DFT results

At the LDA level, a manganese-for-silicon substitution (site 2 of 3) in orthorhombic BaSi2 (on 1 of 16 sublattice sites) (remark: doubtful: the moment doesn't fit the electron count, so bands are partly filled on this k-mesh) shows a computed energy separation between the highest filled and lowest empty states of 0.000 eV. According to PBEsol, the (110) surface of NiAu2 in I4/mmm (6.0 Å film) (remark: doubtful) has a density of states within about 0.2 eV of the Fermi energy of 1.463 states/eV per atom.